Relaxed structures from a DFT study of one NH3 molecule in amorphous As2Se3

They can include metastable forms, forms that only their symmetry keeps from distorting, and reference structures, such as a clean host or a free molecule. Many lattices were held, and may come from another functional. Learned potentials proposed many of the starting structures, and made any amorphous part.

A cell of the film with one added NH3 (42 As, 3 H, 1 N and 63 Se atoms), relaxed in r2SCAN+rVV10:
109
Lattice="14.1079 -0.1771 -0.0477 -0.1862 14.6482 0.2747 -0.0532 0.2652 14.6009" pbc="T T T"
As 2.94 4.756 0.103
As 11.2 12.948 0.406
As 2.96 11.559 0.534
As 9.601 6.247 0.585
Se -0.053 6.107 0.657
Se 4.573 9.767 0.708
Se 2.168 6.763 1.214
Se 8.61 0.681 1.38
As 4.711 1.712 1.354
Se 2.596 0.512 1.499
As 12.38 0.877 1.696
Se 12.483 11.341 1.69
Se 6.411 6.386 1.82
Se 10.42 8.166 1.783
Se 4.052 3.957 2.048
Se 8.799 11.634 2.108
Se 5.45 13.255 2.143
As 0.285 12.945 2.17
Se 1.773 11.08 2.572
Se 13.672 2.501 2.927
As 7.004 8.446 2.942
As 10.302 1.461 2.968
As 7.676 13.546 3.082
As 12.066 7.306 3.371
Se 11.124 5.102 3.583
As 7.696 5.174 3.554
Se 4.791 9.359 3.609
As 1.147 1.224 4.12
As 4.188 13.469 4.203
Se 4.389 1.267 4.38
Se -0.071 13.674 4.467
Se 3.308 6.655 4.554
Se 10.244 14.219 4.697
Se 7.567 7.164 4.914
As 6.732 1.754 5.014
As 2.049 4.625 5.039
Se 6.231 4.122 5.166
Se 10.956 8.499 5.165
Se 13.829 10.343 5.465
As 12.319 4.326 5.589
Se 0.123 5.988 5.728
Se 5.892 12.905 5.806
Se 5.242 9.32 5.937
As 2.132 10.475 5.932
Se 9.645 2.575 6.037
Se 0.272 1.722 6.345
As 11.01 0.694 6.638
As 12.902 8.432 6.576
As 4.004 7.394 6.757
Se 3.143 4.118 7.094
Se 11.158 5.564 7.34
Se 8.466 10.905 7.268
Se 6.558 1.44 7.418
As 10.837 11.325 7.426
Se 2.116 12.491 7.359
As 4.717 14.345 7.412
As 2.275 1.895 7.642
Se 2.094 8.748 7.58
As 9.884 3.688 8.214
Se 9.22 14.167 8.299
Se 11.57 9.293 8.49
As 8.324 8.913 8.594
Se 5.914 9.267 8.739
H 0.641 11.224 8.795
As 13.628 3.894 8.901
Se 11.473 2.166 9.095
Se 0.887 6.213 9.282
Se 12.888 13.588 9.302
H 13.462 10.172 9.387
As 3.26 11.769 9.389
Se 5.241 13.125 9.442
As 10.645 12.638 9.514
Se 1.17 2.374 9.696
N 0.248 10.831 9.67
H 0.894 10.144 10.073
Se 5.992 4.469 10.263
Se 9.134 6.152 10.45
Se 3.583 7.284 10.352
Se 6.775 1.036 10.842
Se 8.712 9.895 10.788
Se 2.007 13.373 10.777
As 5.747 8.219 10.892
As -0.181 12.35 10.991
Se 12.702 4.356 11.073
As 8.787 2.33 11.229
As 3.919 5.109 11.379
As 0.537 5.966 11.603
As 7.811 13.678 11.698
As 9.938 8.02 11.826
Se 13.696 7.995 11.785
As 7.38 5.485 11.986
Se 5.023 10.221 11.977
Se 9.86 0.369 12.141
As 12.899 1.416 12.565
Se 0.981 2.526 13.118
Se 8.287 3.618 13.239
As 3.42 9.001 13.349
Se 10.127 11.706 13.369
Se 4.387 1.996 13.491
Se 4.849 5.869 13.486
As 2.386 0.674 13.643
Se 1.525 10.503 13.592
Se 13.134 13.795 13.634
Se 11.421 6.037 13.706
Se 8.348 7.988 13.654
Se 6.693 13.369 13.825
As 12.854 7.975 14.043
Se 11.683 2.442 14.425
As 7.934 11.387 14.453

A cell of the film with one added NH3 (42 As, 3 H, 1 N and 63 Se atoms), relaxed in r2SCAN+rVV10:
109
Lattice="14.1079 -0.1771 -0.0477 -0.1862 14.6482 0.2747 -0.0532 0.2652 14.6009" pbc="T T T"
As 2.953 4.638 0.277
As 3.196 11.496 0.508
Se 4.616 9.567 0.823
Se 0.015 5.988 0.852
As 9.77 6.111 0.864
As 10.811 12.507 0.974
Se 2.24 6.663 1.376
Se 2.74 0.302 1.468
Se 8.605 0.578 1.489
As 12.478 0.72 1.505
As 4.797 1.609 1.516
Se 10.607 8.093 1.933
Se 12.538 11.116 1.892
Se 6.477 6.144 1.979
As 0.339 12.838 1.99
Se 4.007 3.791 2.244
Se 8.922 11.484 2.238
Se 5.654 13.111 2.338
Se 1.833 10.995 2.44
Se 13.7 2.477 2.619
As 10.481 1.476 2.825
As 7.141 8.21 3.047
As 7.862 13.555 3.341
As 12.23 7.296 3.581
As 7.767 4.919 3.68
Se 11.234 5.113 3.745
Se 5.003 9.215 3.806
As 1.233 1.344 3.86
Se 0.185 13.731 4.225
As 4.284 13.26 4.327
Se 4.349 1.042 4.495
Se 3.269 6.642 4.669
Se 10.416 14.391 4.696
Se 7.779 6.951 4.998
As 1.914 4.659 5.072
As 6.648 1.589 5.236
Se 0.16 10.19 5.231
Se 6.208 3.977 5.278
Se 11.158 8.577 5.347
As 12.241 4.392 5.842
Se 0.085 6.005 6.023
Se 5.928 12.736 6.007
Se 0.194 1.792 6.069
Se 9.511 2.609 6.091
Se 5.5 9.055 6.103
As 2.437 10.383 6.079
H 12.671 13.464 6.23
H 13.516 12.051 6.434
As 13.121 8.58 6.756
As 4.091 7.219 6.884
N 12.87 12.706 6.886
As 10.909 0.901 7.015
Se 3.13 3.938 6.989
As 10.989 11.611 7.238
Se 10.949 5.723 7.42
As 2.127 1.775 7.488
Se 6.345 1.336 7.628
Se 1.996 12.286 7.553
As 4.638 14.095 7.593
H 13.294 13.099 7.734
Se 2.365 8.723 7.796
Se 8.437 10.995 7.802
As 9.576 3.891 8.194
Se 9.008 14.221 8.343
Se 12.135 9.921 8.511
As 8.61 8.899 8.821
As 13.611 3.967 8.911
Se 6.172 8.851 8.895
Se 11.115 2.341 9.175
Se 0.918 6.133 9.347
As 10.49 12.646 9.407
Se 1.048 2.323 9.546
Se 5.113 12.802 9.587
As 2.926 11.728 9.709
Se 12.487 14.098 9.778
Se 6.106 4.264 10.509
Se 3.714 7.035 10.483
Se 9.189 5.968 10.728
Se 1.841 13.691 10.672
Se 6.696 0.82 10.998
Se 12.757 4.249 11.15
As 5.907 7.891 11.053
Se 8.794 9.708 11.122
As 13.76 12.573 11.125
As 8.687 2.131 11.476
As 3.998 4.89 11.572
As 0.615 5.821 11.695
As 7.773 13.48 11.757
Se 13.817 7.851 11.921
As 10.016 7.838 12.095
Se 5.221 9.949 12.059
Se 9.775 0.151 12.341
As 7.437 5.302 12.268
As 13.253 1.22 12.355
Se 1.241 2.395 13.093
Se 13.426 13.554 13.35
As 3.502 8.887 13.389
Se 1.788 10.611 13.437
Se 8.262 3.397 13.526
As 2.691 0.569 13.597
Se 10.065 11.481 13.619
Se 4.655 1.962 13.651
Se 4.869 5.74 13.675
Se 11.526 5.822 13.936
Se 8.438 7.769 13.924
Se 6.616 13.069 13.886
Se 11.833 2.132 14.11
As 12.933 7.802 14.155
As 7.812 11.121 14.56

A cell of the film with one added NH3 (42 As, 3 H, 1 N and 63 Se atoms), relaxed in r2SCAN+rVV10:
109
Lattice="14.5359 -0.3876 0.4641 -0.3827 14.5631 0.4318 0.491 0.4593 14.5734" pbc="T T T"
Se 4.65 5.967 0.403
As 1.676 10.471 0.546
Se 1.299 1.678 0.644
As 2.283 14.258 0.773
As 7.276 1.123 1.151
Se 1.595 8.143 1.23
Se 8.762 12.937 1.311
As 6.511 12.035 1.43
Se 5.891 2.898 2.026
As 5.954 8.575 2.039
Se 11.284 6.588 2.148
Se 10.823 10.105 2.343
As 12.713 8.545 2.43
Se 3.126 11.135 2.395
Se 1.934 4.878 2.471
As 12.977 4.854 2.496
As 9.259 3.683 2.556
Se 7.729 7.018 2.584
Se 5.508 13.938 2.561
As 4.267 5.496 2.736
As 12.559 11.84 2.676
As 2.15 2.421 2.755
Se 8.745 1.374 3.057
Se 6.715 10.505 3.314
Se 11.506 3.152 3.358
Se 4.229 7.793 3.564
Se 11.53 13.745 3.667
Se 0.125 2.221 4.035
As 1.32 10.828 3.969
Se 0.607 13.101 4.457
As 7.017 6.44 4.835
Se 13.252 8.534 4.778
As 1.005 4.051 5.405
Se 8.833 4.969 5.426
As 11.285 7.296 5.491
Se 9.279 11.408 5.725
As 4.905 12.475 5.696
Se 8.01 8.454 5.765
Se 2.702 10.285 5.882
Se 6.786 14.003 5.893
Se 3.124 2.947 5.975
Se 12.394 5.188 6.01
As 12.137 13.828 6.014
Se 10.286 0.145 6.096
Se 1.111 7.041 6.438
As 11.529 11.474 6.557
As 1.2 13.605 6.712
Se 3.521 14.12 6.842
Se 10.576 2.284 6.995
Se 4.538 6.147 7.03
Se 5.875 11.076 7.447
As 7.879 12.477 7.416
Se 8.332 5.382 7.688
As 1.649 11.401 7.716
Se 11.126 8.122 7.753
Se 14.135 9.758 7.948
Se 14.41 3.294 7.954
As 13.682 5.602 7.982
As 8.707 7.796 7.959
Se 5.497 2.392 8.089
As 2.525 6.577 8.297
As 3.196 3.168 8.384
As 5.658 7.47 8.752
Se 11.304 12.163 8.844
Se 3.539 8.731 8.958
Se 1.744 1.287 9.107
As 10.518 1.894 9.382
Se 11.301 4.149 9.712
Se 6.348 14.019 9.742
As 12.794 10.464 9.798
As 6.322 1.642 10.221
Se 5.496 5.55 10.175
As 7.672 10.763 10.191
Se 8.444 2.848 10.26
Se 0.322 4.715 10.755
Se 14.341 11.985 10.929
As 1.74 9.479 11.05
As 0.985 2.414 11.161
Se 9.79 10.113 11.174
Se 8.906 6.5 11.547
Se 6.413 9.229 11.533
As 3.859 0.759 11.626
Se 3.232 11.354 11.622
Se 3.209 3.116 11.744
As 6.974 12.739 11.679
As 12.507 4.293 11.837
Se 12.58 13.268 11.8
Se 2.752 7.635 12.149
Se 9.092 13.785 12.14
As 6.599 6.19 12.201
Se 12.184 2.076 12.628
H 11.688 8.207 12.735
As 8.672 8.614 12.703
Se 6.75 3.881 12.896
Se 1.585 14.312 13.286
N 10.942 8.225 13.434
Se 14.555 9.222 13.359
Se 5.189 0.722 13.664
Se 4.103 10.735 13.672
As 12.042 11.881 13.711
As 9.514 12.135 13.83
H 10.928 7.315 13.901
As 1.012 7.658 13.865
H 11.203 8.922 14.136
As 5.057 3.993 14.623
Se 10.093 4.075 14.739
Se 13.779 4.257 14.896
As 12.01 2.62 15.014
Se 12.874 13.554 15.197

A cell of the film with one added NH3 (42 As, 3 H, 1 N and 63 Se atoms), relaxed in r2SCAN+rVV10:
109
Lattice="14.5359 -0.3876 0.4641 -0.3827 14.5631 0.4318 0.491 0.4593 14.5734" pbc="T T T"
As 2.737 -0.045 0.411
Se 1.453 2.007 0.608
As 1.344 10.412 0.554
Se 12.645 13.346 0.852
As 7.32 1.25 1.059
Se 8.932 13.06 1.17
Se 1.509 8.092 1.251
As 6.66 12.145 1.31
Se 5.919 3.043 1.887
As 5.927 8.735 1.938
Se 11.435 6.752 1.977
Se 2.76 11.267 2.342
As 9.306 3.797 2.434
As 13.05 4.954 2.388
Se 7.742 7.167 2.378
As 12.821 8.695 2.507
Se 10.967 10.307 2.475
As 4.331 5.679 2.631
Se 5.743 13.978 2.57
Se 1.994 5.095 2.677
As 2.257 2.647 2.76
As 12.695 12.048 2.881
Se 8.736 1.51 2.995
Se 11.543 3.271 3.243
Se 6.6 10.669 3.246
Se 4.278 7.95 3.517
Se 11.567 13.922 3.806
Se 0.173 2.411 3.939
As 1.103 11.122 4.083
As 7.03 6.494 4.608
Se 1.04 13.463 4.731
Se 13.266 8.482 4.859
Se 8.804 4.953 5.18
As 11.303 7.159 5.419
As 1.198 3.845 5.616
Se 8.064 8.436 5.607
Se 9.129 11.551 5.663
Se 2.488 10.204 5.845
Se 12.407 5.057 5.946
As 4.579 12.704 6.059
Se 10.122 0.081 6.18
Se 2.906 2.202 6.204
As 12.023 13.92 6.186
Se 6.537 14.119 6.339
Se 0.967 6.995 6.514
As 11.381 11.534 6.547
Se 4.327 5.919 6.85
Se 10.214 2.269 6.986
Se 5.736 10.911 7.149
As 0.963 13.415 7.128
Se 8.156 5.217 7.426
As 7.696 12.331 7.488
Se 11 7.9 7.703
As 8.593 7.608 7.795
As 1.356 11.059 7.775
Se 3.241 13.561 7.938
Se 14.297 3.117 7.952
As 13.588 5.443 7.996
Se 13.752 9.449 8.055
Se 5.455 2.068 8.219
As 2.467 6.494 8.29
As 5.599 7.334 8.36
As 3.188 2.928 8.49
Se 3.555 8.645 8.816
Se 11.015 12.027 8.857
As 10.44 1.837 9.35
Se 1.653 1.215 9.473
Se 11.31 4.079 9.617
Se 7.394 9.771 9.937
As 12.432 10.321 9.851
Se 5.599 5.553 9.977
Se 6.588 13.868 10.184
As 6.393 1.577 10.381
Se 8.478 2.83 10.367
Se 0.297 4.821 10.728
Se 14.219 11.698 10.819
As 1.632 9.27 11.031
Se 8.978 6.606 11.203
As 1.01 2.601 11.403
As 9.247 9.009 11.542
Se 2.767 11.368 11.647
As 3.883 0.907 11.665
Se 3.3 3.301 11.706
As 12.462 4.315 11.768
As 6.26 10.687 11.824
As 6.675 6.464 11.932
Se 12.938 13.306 11.932
Se 9.563 12.793 11.951
Se 2.957 7.644 12.154
As 7.193 13.001 12.327
Se 12.19 2.087 12.56
Se 6.922 4.22 12.81
H 11.65 8.215 13.115
Se 14.461 8.757 13.304
Se 7.69 9.441 13.336
Se 1.643 14.495 13.385
N 10.693 8.337 13.457
Se 5.246 0.891 13.689
Se 3.778 10.856 13.666
H 10.391 7.432 13.824
As 1.223 7.399 13.854
As 12.594 12.01 13.944
As 10.06 11.849 14.126
H 10.733 8.991 14.242
As 5.131 4.156 14.45
Se 10.115 4.1 14.618
Se 13.789 4.346 14.782
Se 5.034 6.588 14.846
As 12.046 2.674 14.948

A cell of the film with one added NH3 (42 As, 3 H, 1 N and 63 Se atoms), relaxed in r2SCAN+rVV10:
109
Lattice="14.5359 -0.3876 0.4641 -0.3827 14.5631 0.4318 0.491 0.4593 14.5734" pbc="T T T"
Se 4.591 5.957 0.395
As 1.551 10.42 0.498
Se 1.272 1.702 0.64
As 2.244 14.273 0.756
As 7.24 1.124 1.178
Se 1.529 8.093 1.18
Se 8.781 12.947 1.404
As 6.517 12.063 1.468
Se 11.353 6.745 1.604
As 5.901 8.614 2.042
Se 5.855 2.903 2.054
As 12.923 5 2.272
As 12.709 8.669 2.275
Se 2.986 11.134 2.339
As 9.222 3.741 2.429
Se 1.888 4.905 2.507
Se 7.703 7.069 2.543
Se 10.833 10.218 2.473
Se 5.529 13.93 2.64
As 2.127 2.449 2.745
As 4.222 5.516 2.733
As 12.618 11.901 2.766
Se 8.755 1.438 3.032
Se 11.466 3.375 3.299
Se 6.54 10.546 3.376
Se 4.174 7.814 3.55
Se 11.644 13.864 3.702
Se 0.093 2.255 4.012
As 1.314 11.03 4.066
Se 13.337 8.337 4.576
Se 1.168 13.4 4.609
As 6.996 6.477 4.783
As 11.351 7.16 5.305
Se 8.799 4.984 5.375
As 1.098 3.922 5.472
Se 7.975 8.487 5.729
Se 9.218 11.552 5.682
Se 12.48 5.098 5.937
Se 2.747 10.247 5.859
Se 10.312 0.251 6.076
Se 3.029 2.54 6.101
As 12.155 13.895 6.075
As 4.809 12.69 6.158
Se 6.698 14.215 6.165
Se 1.173 7.016 6.371
As 11.481 11.529 6.491
Se 4.531 5.995 6.971
As 1.127 13.465 7
Se 10.585 2.352 7.056
Se 11.131 8.065 7.54
As 7.976 12.635 7.467
Se 8.32 5.375 7.639
Se 6.014 11.144 7.598
As 1.568 11.151 7.729
Se 14.005 9.574 7.847
Se 3.374 13.798 7.806
As 13.735 5.595 7.91
As 8.74 7.785 7.881
Se 14.429 3.281 7.996
Se 5.46 2.3 8.189
As 2.555 6.565 8.253
As 3.154 3.085 8.448
As 5.723 7.31 8.623
Se 11.256 12.07 8.817
Se 3.676 8.682 8.855
Se 1.644 1.308 9.343
As 10.53 1.982 9.463
Se 11.306 4.241 9.724
As 12.739 10.332 9.727
Se 6.421 14.051 9.879
Se 5.492 5.456 10.136
H 12.813 7.083 10.09
As 7.841 10.875 10.169
As 6.351 1.678 10.334
Se 8.449 2.94 10.291
Se 0.259 4.836 10.76
Se 14.331 11.801 10.888
As 1.813 9.404 10.986
N 12.529 6.888 11.052
H 11.581 7.251 11.165
As 0.942 2.589 11.343
Se 9.822 10.044 11.327
Se 6.374 9.331 11.376
As 3.828 0.878 11.63
Se 8.815 6.555 11.55
Se 3.207 11.348 11.591
H 13.137 7.423 11.679
Se 3.222 3.254 11.782
As 7.114 12.741 11.769
Se 12.618 13.1 11.838
As 12.441 4.37 11.903
Se 2.881 7.604 12.116
As 6.519 6.127 12.194
Se 9.205 13.814 12.248
Se 12.205 2.006 12.565
As 8.34 8.65 12.657
Se 6.741 3.871 12.955
Se 14.6 9.09 13.242
Se 1.564 14.385 13.245
Se 5.156 0.766 13.687
Se 4.026 10.763 13.675
As 1.089 7.546 13.775
As 12.108 11.811 13.834
As 9.583 12.138 13.936
Se 10.088 4.038 14.63
As 5.011 3.971 14.653
Se 13.777 4.195 14.812
As 11.987 2.557 14.916
Se 12.977 13.548 15.239

A cell of the film with one added NH3 (42 As, 3 H, 1 N and 63 Se atoms), relaxed in r2SCAN+rVV10:
109
Lattice="14.5359 -0.3876 0.4641 -0.3827 14.5631 0.4318 0.491 0.4593 14.5734" pbc="T T T"
Se 4.652 5.984 0.339
As 11.424 2.089 0.618
Se 13.324 3.57 0.565
Se 1.43 1.593 0.765
Se 8.718 12.991 0.871
As 6.443 12.164 1.004
Se 1.235 7.998 1.149
As 2.553 14.23 1.08
As 7.307 1.32 1.172
Se 12.224 13.192 1.213
Se 11.306 6.541 1.739
As 5.761 8.644 1.703
Se 10.527 9.92 2.022
Se 5.723 2.885 2.076
Se 2.513 11.179 2.17
As 12.569 8.519 2.331
Se 1.927 4.909 2.421
Se 7.565 7.197 2.448
As 12.914 4.909 2.548
Se 5.727 13.942 2.505
As 9.211 3.846 2.695
As 4.248 5.614 2.692
As 2.171 2.477 2.853
Se 6.625 10.593 2.851
As 11.747 11.686 3.094
Se 8.627 1.527 3.167
Se 4.065 7.961 3.315
Se 11.402 3.36 3.621
As 0.724 10.913 3.723
Se 0.127 2.312 4.127
Se 9.846 12.736 4.105
Se -0.007 13.157 4.322
Se 12.907 8.437 4.729
As 7.176 7.65 4.77
As 4.621 12.163 4.941
Se 9.086 9.125 5.161
Se 7.777 5.386 5.418
As 1.142 4.071 5.498
Se 2.293 10.402 5.492
As 11.233 14.023 5.617
As 11.204 7.011 5.699
Se 6.558 13.542 5.758
Se 3.263 2.895 5.936
Se 3.384 14.05 5.923
Se 9.706 0.364 6.336
Se 12.603 5.114 6.322
As 1.029 13.775 6.375
Se 1.251 7.137 6.541
Se 5.344 10.45 6.569
As 11.724 11.918 6.849
Se 4.692 6.32 6.889
Se 10.628 2.383 7.125
As 1.641 11.606 7.45
Se 8.249 5.9 7.643
As 9.044 9.116 7.555
Se 0.205 3.72 7.683
As 6.547 12.175 7.708
Se 11.227 8.064 7.867
Se 9.568 11.501 7.906
Se 5.554 1.893 7.972
As 13.977 5.633 8.209
As 3.365 2.967 8.338
Se 14.236 9.861 8.29
H 3.946 12.464 8.326
As 2.803 6.698 8.352
As 6.227 6.92 8.644
Se 12.686 13.196 8.619
H 4.717 13.93 8.587
N 4.793 12.906 8.702
Se 1.841 1.13 8.97
Se 3.586 8.858 9.038
As 10.5 2.012 9.541
H 4.871 12.681 9.698
Se 7.576 14.36 9.676
Se 11.541 4.172 9.873
As 12.99 11.15 9.879
As 6.616 1.608 10.135
Se 5.416 5.174 10.096
Se 8.463 3.173 10.164
As 7.559 10.633 10.506
As 1.962 9.227 10.837
Se 9.797 9.841 10.921
Se 0.166 12.372 10.89
Se 0.506 4.446 10.953
As 1.127 2.103 11.11
Se 8.652 6.449 11.27
Se 3.439 11.151 11.586
As 7.589 12.952 11.644
As 3.944 0.351 11.819
Se 3.348 2.713 11.779
Se 9.933 13.295 11.827
As 12.693 4.171 12.031
As 6.451 5.982 12.116
Se 2.739 7.464 12.185
Se 13.179 13.47 12.362
Se 6.706 9.46 12.458
As 8.886 8.426 12.682
Se 12.137 1.984 12.827
Se 6.766 3.769 13.009
Se 14.319 9.04 13.404
Se 5.367 0.564 13.747
As 0.787 7.457 13.711
Se 1.765 14.066 13.683
Se 3.77 10.55 13.789
As 9.933 11.879 13.765
As 12.457 11.953 14.133
As 4.989 4.007 14.63
As 1.567 10.721 14.829
Se 10.119 4.151 14.888

A cell of the film with one added NH3 (42 As, 3 H, 1 N and 63 Se atoms), relaxed in r2SCAN+rVV10:
109
Lattice="14.5359 -0.3876 0.4641 -0.3827 14.5631 0.4318 0.491 0.4593 14.5734" pbc="T T T"
As 0.884 10.199 0.518
Se 1.341 1.703 0.599
As 2.347 14.284 0.726
As 7.162 1.225 1.228
Se 1.171 7.869 1.164
Se 8.713 13.011 1.735
Se 11.258 6.708 1.769
As 6.407 12.24 1.773
Se 5.857 3.099 2.008
As 5.748 8.848 2.102
As 12.618 8.659 2.326
Se 2.336 11.144 2.285
As 9.201 3.805 2.435
Se 1.905 4.928 2.438
As 12.891 4.993 2.4
Se 7.607 7.347 2.496
Se 10.787 10.258 2.59
As 2.14 2.478 2.717
As 4.206 5.646 2.656
Se 5.327 14.157 2.747
As 12.634 11.901 2.803
Se 8.642 1.546 3.11
Se 11.412 3.309 3.307
Se 3.998 7.926 3.484
Se 6.196 10.703 3.626
Se 11.801 13.94 3.722
Se 0.08 2.376 3.957
As 1.058 11.34 4.314
Se 13.36 8.399 4.598
As 6.988 6.632 4.73
Se 1.742 13.622 4.73
Se 8.803 5.123 5.212
As 11.354 7.269 5.371
As 1.165 3.933 5.484
Se 9.28 11.628 5.545
Se 8.022 8.588 5.711
Se 2.581 10.265 5.902
Se 6.678 14.073 5.92
Se 10.346 0.359 6.042
Se 12.413 5.173 5.976
Se 3.01 2.42 6.07
As 12.182 13.945 6.124
Se 1.102 7.08 6.336
As 4.769 12.592 6.262
As 11.495 11.572 6.49
Se 4.46 5.97 6.845
Se 10.576 2.427 7.097
As 1.268 13.626 7.09
As 8.02 12.665 7.326
Se 8.377 5.411 7.506
Se 11.121 8.149 7.609
Se 6.097 11.143 7.694
As 1.528 11.237 7.812
As 13.72 5.621 7.939
As 8.728 7.819 7.864
Se 13.966 9.633 7.949
Se 5.547 2.217 8.023
Se 14.428 3.297 7.957
Se 3.484 13.657 8.059
As 2.522 6.571 8.171
As 3.284 3.052 8.386
As 5.706 7.287 8.457
Se 3.68 8.661 8.778
Se 11.175 12.115 8.797
Se 8.133 0.115 9.101
Se 1.732 1.31 9.316
As 10.431 2.108 9.536
Se 11.448 4.365 9.73
As 12.583 10.318 9.757
Se 5.513 5.434 9.992
As 6.671 1.731 10.104
As 7.987 11.015 10.085
Se 8.486 3.351 10.221
Se 0.411 4.849 10.791
As 1.705 9.212 10.916
Se 6.388 9.383 10.963
Se 14.06 11.79 11.047
As 1.076 2.578 11.318
As 7.083 13.061 11.373
Se 8.808 6.621 11.489
As 3.924 0.797 11.568
Se 9.745 10.193 11.582
Se 2.844 11.271 11.65
Se 3.375 3.191 11.716
As 12.583 4.416 11.885
Se 12.229 13.007 11.915
As 6.503 6.142 12.056
Se 2.95 7.565 12.09
As 8.13 8.682 12.542
Se 12.257 2.14 12.57
Se 8.982 13.864 12.627
H 5.732 11.096 12.674
Se 6.72 3.92 12.904
Se 14.437 8.71 13.096
N 6.359 11.739 13.162
Se 1.647 14.395 13.212
Se 5.257 0.728 13.632
As 1.084 7.263 13.639
H 5.804 12.388 13.723
Se 3.426 10.683 13.81
H 6.943 11.189 13.794
As 11.903 11.765 13.978
As 9.407 12.15 14.269
Se 10.074 4.029 14.635
As 4.995 4.115 14.601
Se 13.784 4.218 14.915
Se 5.066 6.552 14.883
As 11.99 2.595 14.966
Se 12.987 13.491 15.244

A cell of the film with one added NH3 (42 As, 3 H, 1 N and 63 Se atoms), relaxed in r2SCAN+rVV10:
109
Lattice="14.5359 -0.3876 0.4641 -0.3827 14.5631 0.4318 0.491 0.4593 14.5734" pbc="T T T"
As 4.37 3.51 0.25
As 1.465 10.493 0.407
Se 0.461 1.969 0.458
Se 4.593 5.948 0.494
As 1.131 14.35 0.806
As 7.105 1.049 1.224
Se 1.544 8.206 1.163
Se 8.743 12.782 1.475
As 6.45 11.925 1.589
Se 11.055 6.766 1.897
Se 5.787 2.84 2.154
As 12.757 5.072 2.238
As 5.746 8.693 2.25
Se 2.891 11.342 2.215
Se 1.539 5.114 2.307
As 12.602 8.603 2.297
As 1.742 2.667 2.362
As 9.134 3.665 2.389
Se 10.798 10.211 2.521
Se 7.604 7.153 2.567
As 12.636 11.843 2.731
Se 5.519 13.814 2.747
As 3.918 5.507 2.762
Se 8.751 1.34 2.958
Se 11.434 3.283 3.145
Se 4.028 7.741 3.691
Se 6.35 10.485 3.719
Se 11.796 13.839 3.727
As 1.408 11.253 4.111
Se 14.607 1.895 4.515
Se 13.339 8.41 4.583
Se 1.832 13.544 4.734
As 6.999 6.443 4.785
Se 8.843 4.964 5.23
As 11.368 7.201 5.352
As 1.322 3.779 5.467
Se 9.306 11.44 5.502
Se 12.509 5.106 5.813
Se 2.776 10.162 5.833
Se 7.969 8.399 5.862
Se 10.35 0.208 5.98
Se 6.743 14.007 5.987
As 12.198 13.805 6.125
Se 3.053 2.196 6.163
Se 1.22 7.001 6.265
As 4.827 12.5 6.271
As 11.513 11.422 6.461
Se 4.544 5.832 6.94
Se 10.51 2.308 6.985
As 1.317 13.456 7.085
As 8.059 12.487 7.276
Se 8.395 5.168 7.527
Se 11.168 7.966 7.639
Se 6.13 10.993 7.641
As 1.611 11.063 7.711
As 13.785 5.571 7.785
Se 14.018 9.529 7.784
Se 14.518 3.26 7.895
As 8.783 7.56 7.944
Se 3.511 13.485 8.102
Se 5.549 2.033 8.168
As 2.559 6.487 8.169
As 3.288 2.923 8.456
As 5.739 7.118 8.607
Se 3.737 8.556 8.807
Se 11.181 11.881 8.798
Se 1.701 1.27 9.419
As 10.466 2.054 9.427
Se 11.345 4.323 9.461
Se 7.671 14.429 9.474
As 12.783 10.189 9.701
As 8.336 10.577 9.873
Se 5.389 5.272 10.115
As 6.657 1.471 10.235
Se 8.445 3.108 10.264
Se 0.249 4.967 10.645
As 1.801 9.362 10.94
Se 14.287 11.726 10.866
Se 6.529 9.469 11.148
As 7.565 12.69 11.098
As 0.855 2.704 11.276
Se 9.981 9.722 11.456
Se 3.156 11.36 11.49
As 12.401 4.52 11.649
Se 8.63 6.38 11.579
Se 12.355 12.781 11.797
Se 3.079 3.355 11.88
As 3.618 0.955 11.979
Se 2.926 7.624 12.123
As 6.346 5.946 12.206
Se 12.098 2.263 12.38
Se 9.395 13.643 12.357
As 8.219 8.535 12.623
Se 6.483 3.684 13.03
Se 1.123 14.487 13.033
Se 14.611 9.066 13.176
H 6.368 12.805 13.31
Se 3.954 10.82 13.595
H 7.017 14.276 13.702
As 1.134 7.576 13.775
As 12.076 11.615 13.917
N 6.423 13.517 14.038
As 9.553 11.923 14.054
H 5.474 13.866 14.199
Se 4.274 0.866 14.348
Se 9.898 4.038 14.57
Se 13.541 4.553 14.614
As 11.932 2.757 14.777
Se 12.85 13.501 15.22
